Computed values

We ran PBEsol on Ge₂Hf₃N₈Si in C2/m, No. 12 (remark: doubtful) and found that its hole effective mass (harmonic mean over directions) is 0.675 m_0.